Calculations on H in an interstitial position (H_i) in cubic NiGaSi (nickel gallium silicide) [#216] with r2SCAN yield a change of the cell's net moment with one H atom added of 0.00 μB.
Calculations on interstitial H in Ni6PtSb [Fm-3m] with r2SCAN yield a change of the cell's net moment with one H atom added of -2.24 μB and a net moment lost on adding one H atom of 2.24 μB.